Computed values

| Compound | Symmetry | Case | Functional | Remark | Surface energy [J/m2] |
|---|---|---|---|---|---|
| Cu2SiSe3 | No. 144 | (01-11) surface plane | r²SCAN | may be polar | 0.44 |
| LuHf2Os6 | No. 166 | (11-20) surface plane | r²SCAN | - | 2.67 |
| CdGa7Al7PbAs16 | C2 | (221) surface | r²SCAN | - | 0.73 |
| LiBeVO4 | No. 82 | (112) surface plane | r²SCAN | - | 0.73 |
| GdGa | No. 63 | (111) surface plane | r²SCAN | - | 1.09 |
| CdF2·2H2O | No. 119 | (100) surface plane | r²SCAN+rVV10 | - | 0.38 |
| Nb6O | No. 70 | (110) surface plane | PBEsol | - | 2.47 |
| Mg2Ti3O8 | No. 186 | (11-20) surface plane | r²SCAN | - | 1.37 |
| orthorhombic ZnSiN2 | Pna21 | (010) surface | r²SCAN+rVV10 | - | 2.49 |
| Mn2C | P-31m | (21-31) surface | r²SCAN | - | 2.00 |
| ordered In0.75Al0.25P | No. 215 | (210) surface plane | r²SCAN | - | 1.04 |
| Zn2Ge3Ta2O13 | P-1 | (12-1) surface | r²SCAN | - | 0.96 |